DFT results

first intermediate in the aqueous cleavage of the Si-C bond of SiF3-C(SiH3)3 (a cluster model of SiC or SiCO) by F⁻, 3 further explicit waters, etchant at 1 mol/L, associative path; at this point: adduct | ωB97M-V/SMD//B3LYP-D4 | Si-C Wiberg bond order (bond to the leaving group): 0.72 | IAO charge on the central Si atom: 1.93 e | q_IAO(leaving C): -1.45 e
Sr-Sn co-doped wurtzite GaN with 16.7% Sr and 16.7% Sn on the cation sites, zero stress, single Ga32Sr8Sn8N48 SQS, homogeneous polarization switching via the nonpolar h-BN-like phase | GGA-PBEsol (remark: not checked against measurements) | ferroelectric switching barrier: 336.7 meV per formula unit | ΔE(reversed − initial), same dopant site occupancy: -7.0 meV per formula unit | half the switched polarization along c: 117.0 μC cm⁻²
Nb2N [P-31m], Ta migration by the vacancy mechanism, on Nb's site, paired with a vacancy of Nb | optB86b-vdW on r2SCAN geometries (remark: not checked against measurements) | E_b(solute–vacancy), with E_b > 0 for attraction: 0.03 eV
α-cristobalite SiO2(101) with 2.4 OSiMe3 and 2.4 OH per nm², band of the bend of OH bonded to Si (mixed with the rock of CH3 bonded to Si; 2 modes per cell) at the reacting site before the step O-H* + HfCl4 → O-HfCl3* + HCl, 1.6 nm² cell | r2SCAN+rVV10 (remark: such values missed their lab check in r2SCAN+rVV10; one of several forms of this termination) | intensity-weighted mean harmonic frequency: 867 cm⁻¹
(100) face of MgO with no adsorbed species, one impact of a neutral 15 eV Ar atom, incident along the normal, aimed at a point 0.1 Å from the highest Mg atom, on a line that passes 0.10 Å from Mg at the top and 0.09 Å from O 2.1 Å below the top, slab at 0 K, at the moment of the greatest force on the projectile | r2SCAN+rVV10 on r2SCAN geometries (remark: not checked against measurements; one trajectory, not a mean) | PE vs. resting slab + distant projectile: 7.24 eV
α-Al2O3, Ge incorporated on the Al sublattice complexed with La incorporated on the Al sublattice (Ge_Al–La_Al), charge-state-specific ground-state geometry | DD-r2SCAN (remark: the supercell may bias an open shell's anisotropy; not checked against measurements) | algebraically smallest eigenvalue of P_ij, the elastic dipole tensor, in the +2 charge state with E_F at the valence-band edge (positive if the crystal expands): 30.3 eV | middle of the three eigenvalues of the elastic dipole P, charge state q = +2, Fermi level pinned at the VBM, P > 0 for expansion: 35.3 eV | most positive principal value of the elastic dipole tensor for charge state +2, Fermi level pinned at the VBM (positive for an expansive defect): 39.1 eV
bare Cu2O(111), Si atom (in H2ISi; bonded to 2 H and I, and to O of the surface) of reacted SiH2I2 (split into H2ISi (on Cu and O) and I (on Cu)), coverage 0.81 per nm² | PBEsol ΔSCF on r2SCAN+rVV10 geometries (remark: not checked against measurements; another termination may be more stable; the surface is metastable, as it has a lower form; includes a rearrangement of the slab; other products may be lower; less sure, as electrons probably drifted into a level that the hole pulls down) | Si 2p3/2 core-level shift relative to Si bonded to 2 H and 2 I in gas-phase SiH2I2: -1.08 eV
one adsorbed Nb atom on an Ta(110) substrate | r2SCAN+rVV10 (remark: this method missed its lab check on barriers; functionals disagree on its spin) | E_a for hopping along the fast-diffusion direction: 0.414 eV
β-phase Si3N4 (0001) surface with areal densities of 6.0 NH2/nm² and 6.0 NH/nm², band of the antisymmetric C-H stretch of CH2 bonded to two C (one mode per cell) at the reacting site after the step Ru(chd)(CO)3 → Ru(chd)(CO)2* + CO (chd = 1,3-cyclohexadiene), 1.5 nm² supercell | r2SCAN+rVV10 (remark: such values missed their lab check in r2SCAN+rVV10; the product may have lower forms) | harmonic vibrational frequency: 3004 cm⁻¹ | band position with Morse anharmonic correction: 2867 cm⁻¹ | harmonic frequency with H replaced by D: 2222 cm⁻¹
Re substituting for W in amorphous Ni55W45, mean value over the sites sampled | r²SCAN (remark: this method missed its lab check; a learned potential made the glass; only 1 site gave a value; sites were chosen for an easy hop of the host's atom) | vacancy-hop activation energy relative to W self-diffusion (migration barrier difference minus binding energy): 0.13 eV
reaction Rh(Me-amd)(CO)2* → Rh(Me-amd)(CO)* + CO* on Rh(111) precovered with 7.6 CO per nm², 1.57 nm² cell, Me-amd: N,N'-dimethylacetamidinate | rev-vdW-DF2 (remark: this method missed its lab check on clean surfaces' barriers) | forward activation barrier from the adsorbed reactant: 0.13 eV | E_TS(covered) − E_TS(clean), both relative to the gas phase: 0.86 eV
clean C54-TiSi2(001), intact adsorbed CF2, surface concentration Γ = 0.64 nm⁻² | r2SCAN on r2SCAN+rVV10 geometries (remark: the thin slab distorts; the surface is metastable, as it has a lower form; at best metastable, as a reacted form is lower) | Φ_(surface+adsorbate): 3.89 eV
monolayer CuBiP2S6 in the CuInP2S6 structure, relaxed from a polar start, dipole up | GGA-PBEsol (remark: not checked against measurements) | lattice constant: 6.203 Å | distance between the top and bottom atomic planes: 3.43 Å | perpendicular 2D polarization P_⊥ (positive from bottom to top): 2.42 pC/m | voltage of the top-side vacuum with respect to the bottom-side vacuum: 0.273 V
the first intermediate in the aqueous cleavage of the Si-O bond of Si(OH)3-OSi(CH3)3 (a cluster model of a silylated oxide or low-k film) by HF, 3 further explicit waters, etchant at 1 mol/L, associative path; at this point: adduct | ωB97M-V/SMD//B3LYP-D4 | Si-O Wiberg bond order (bond to the leaving group): 0.54 | IAO charge on the central Si atom: 1.90 e | q_IAO(leaving O): -0.97 e | Si–F Wiberg index for the newly created bond: 0.46
InGaZnO4 [#10], Al incorporated on the Ga sublattice complexed with an interstitial F atom (Al_Ga–F_i), ordered cations, spin moment of 1 μB in the 0 charge state and 0 μB in the -1 charge state | HISS + one-dimensional multiphonon theory with HSE06 coupling (remark: the carrier changes its orbital on the way; from an extrapolated curve; near or past the s-wave limit, so it only shows fast capture; such values missed their lab check badly, and real capture can be far faster) | direct NMP hole capture cross section, 300 K, charge state -1: 1.3e-12 cm²
monoclinic ZrO2, Ca incorporated on the Zr sublattice (Ca_Zr), charge -1, spin 1/2, about C1 symmetry, nucleus: Zr with 7 O at 2.05 to 2.26 Å, 4.77 Å from the atom with the most spin | PBEsol on HSE06 geometries (remark: this charge is never the stable one; the isotropic part lacks core polarization) | ⁹¹Zr anisotropic hyperfine coupling constant b (A∥ = a + 2b): -1.06 MHz
a-ZrO2/a-Al2O3 stack, O atom (bonded to 3 Zr at 2.04 to 2.23 Å; 2.0 Å from the defect's centre; 1.0 Å into the amorphous ZrO2 from the interface) at an O vacancy (charge +2; 1.8 Å into the amorphous ZrO2 from the interface) in a stack | HSE (remark: one small model of the interface; includes a wider rearrangement of the stack) | ground-state intrinsic atomic orbital charge q_IAO of O: -0.80 e
C [Fd-3m], Be on C's site next to O on C's site, in its lowest form at each charge | DD-r2SCAN | relaxation volume ΔV_rel of the -2 charge state, Fermi energy at the valence band edge: 6.2 Å³ | relaxation volume for q = -2, E_F at the CBM: 4.5 Å³ | minimum dE_f/dε over defect orientations for biaxial tensile strain in the (001) plane, q = -2, E_F at the VBM: -367 meV/% | (dE_f/dε_∥)_max over orientations, (001) biaxial strain, tension positive, q = -2, E_F = E_VBM: -240 meV/% | rate of change of the formation energy with uniaxial-stress tensile strain along [110], q = -2, Fermi energy at the valence band edge, lowest value over orientations: -303 meV/% | max. dE_f/dε over orientations (uniaxial stress ∥ [110], tensile ε > 0, q = -2, E_F = E_VBM): -53 meV/%
SiClI on a NiSi(010) surface terminated by both Ni and Si atoms (indexed with b < a < c) | r2SCAN+rVV10//rev-vdW-DF2 (remark: the same calculation in rev-vdW-DF2 missed its lab check) | formation energy ΔE_f with respect to gaseous HCl, SiH4, HI and H2: -3.31 eV
gas-phase dissociative ionization e⁻ + MnCp(CO)(NH3) → MnCp(NH3)⁺ + CO + 2 e⁻ | ωB97M-V//ωB97X-D3(BJ) (remark: not checked against measurements; a ground state's spin is unsure) | 0 K thermochemical threshold energy: 5.61 eV
a Ge dangling bond (backed by three Ge) with added F near the interface of GeO2 on Ge(001), 1.4 Å into the Ge from interface 2 | HISS (remark: one site in one model; the site was built around H, so may be tight; a lower structure may be missing; not checked against measurements) | F binding energy at fixed charge state q = 0 (free-atom reference, positive = bound): 4.26 eV | binding energy E_b with respect to a free F atom (E_F at the Ge VBM, E_b > 0 if bound): 4.26 eV | binding energy E_b with respect to a free F atom (E_F at Ge mid-gap, E_b > 0 if bound): 4.15 eV | F detachment energy to a free atom (electron chemical potential at the Ge conduction band bottom, positive if bound): 3.69 eV
atomic H adsorbed on Si-terminated tetragonal MoSi2(112) precovered with 3.6 (Cp) per nm², 1.65 nm² surface supercell | RPBE//rev-vdW-DF2 (remark: the same calculation in rev-vdW-DF2 missed its lab check on clean surfaces; the search may have missed a lower arrangement of the layer) | formation energy E_f with respect to gaseous H2: -0.08 eV
a shorted capacitor of wurtzite AlN (0001) between Pt(111) electrodes, 8 cation planes thick, fcc Pt strained to fit the film, abrupt single-domain model, with 1/3 N added for each outermost cation at its top interface, at the top electrode | PBEsol on r2SCAN+rVV10 geometries (remark: the same calculation in r2SCAN+rVV10 missed its lab check; an electrode reconstructed; includes any change in the interface's bonding) | n-type SBH difference between polarization states (away from minus toward the electrode): -0.42 eV
rupture of the Si–N linkage of SiH(OH)2-NHSiH3, a molecular model of silicon nitride, by F⁻ together with NH4⁺ in aqueous medium, explicit solvation by 3 extra waters, 1 molar etchant in preassociated form, associative channel | ωB97M-V/C-PCM//B3LYP-D4 (remark: this method missed its lab check; the change with temperature is unreliable; ωB97M-V's Si-N barriers are far below those from measured etch rates) | log10 of the per-bond transition state theory rate in s⁻¹ at 80 °C with 1 M preformed etchant complex: 3.4
fluorinated (-111) facet of m-HfO2 (θ_F = 18.3 nm⁻²), surface Hf atom (bonded to 4 F and O, and to 2 N of the adsorbate; 0.1 Å below the adsorbate-free surface's top heavy atom) beside intact adsorbed SiH(NMe2)3, surface concentration Γ = 0.76 nm⁻² | r2SCAN on r2SCAN+rVV10 geometries (remark: the surface is metastable, as it has a lower form; a bond of the surface opens) | atoms-in-molecules (AIM) charge on Hf in the ground state: 2.71 e | Bader atomic charge q(Hf) in the core-hole final state, hole charge counted: 2.84 e
NH2NH adsorbed on Ir(111) precovered with 1.2 (EtCp) per nm², 1.61 nm² cell | rev-vdW-DF2 | q_ads (Bader): -0.16 e | change in work function due to adsorption: -0.51 eV | highest harmonic vibrational frequency of the adsorbate: 3354 cm⁻¹
single W adatom on 1.5% biaxially tensile-strained Cu(111) | r2SCAN+rVV10 (remark: not checked against measurements) | E_a for hopping along the fast-diffusion direction: 0.021 eV
dissociation of adsorbed cyclo[C(CH3)(SiH3)CHCHCHCH] into adsorbed MeCp and adsorbed SiH3 on Si-terminated HfSi(210), with axes b < c < a | harmonic transition-state theory on RPBE//rev-vdW-DF2 | log₁₀ of the forward rate constant k_f (s⁻¹) at 200 °C: 9.8 | log₁₀ of the forward rate constant k_f (s⁻¹) at 300 °C: 10.5 | log₁₀ of the forward rate constant k_f (s⁻¹) at 400 °C: 10.9 | log10 k_b (s⁻¹ per site, unit coverages) at 300 °C: 3.8 | log10 of the reaction probability per incident gas molecule at 300 °C: -3.4
short-circuited metal-insulator-metal stack (metal: Pt(111), insulator: wurtzite Al0.67Sc0.33N(0001)), 8 cation planes thick, ordered alloy with zigzag chains of the rarer cation, fcc Pt strained to fit the film, abrupt single-domain model, polarized from bottom to top, with one N vacancy in the outermost layer at the top interface, one per 55 Å², neutral cell, planes counted from the interface that the polarization points away from | r2SCAN+rVV10 (remark: not checked against measurements) | defect-induced Δ(E_band − E_F) in cation plane 1: -0.11 eV | defect-induced Δ(E_band − E_F) in cation plane 2: -0.23 eV | defect-induced Δ(E_band − E_F) in cation plane 3: -0.37 eV | defect-induced Δ(E_band − E_F) in cation plane 4: -0.50 eV | defect-induced Δ(E_band − E_F) in cation plane 5: -0.59 eV | defect-induced Δ(E_band − E_F) in cation plane 6: -0.67 eV
[Ru(HO2)3(H2O)3]⁺(aq)/[Ru(HO2)3(H2O)3](aq) half-cell, ligand, in any protonation state: peroxide | ωB97M-V/SMD//B3LYP-D4 with no outer waters and a literature proton hydration energy (remark: this method missed its lab check; the method's mean absolute error on like measurements is 0.49 V; a structure keeps a stray imaginary mode) | standard reduction potential vs. SHE: 0.85 V
CoAl [#221], randomly distributed Al_Co substitutional defects, defect concentration 6.1 per 100 sites overall, 12% on the Co sublattice, FM starting configuration, frozen lattice, orientationally averaged, 1/ρ = 1/ρ_↑ + 1/ρ_↓ | r2SCAN + Kubo-Greenwood on PBEsol geometries (remark: spin mixing could raise it; this functional tends to overestimate metals' moments) | ρ_0: 62.5 μΩ·cm | residual electrical resistivity normalized by defect concentration: 10 μΩ cm per % of sites
gas-phase ligand exchange Pt(CH3)2(1,5-cyclooctadiene) + AlI3 → Pt(CH3)(1,5-cyclooctadiene)I + Al(CH3)I2, cod: 1,5-cyclooctadiene | r2SCAN-D4//ωB97X-D3(BJ) (remark: not checked against measurements) | enthalpy change from reactants to products at 298 K: -19.7 kJ/mol